## USeTe (space group Pnma), neutral missing uranium atom, 24-atom supercell, referenced to the pure elements
LDA results
remark: doubtful: it includes the strain energy of another functional's geometry
formation enthalpy: 2.1 eV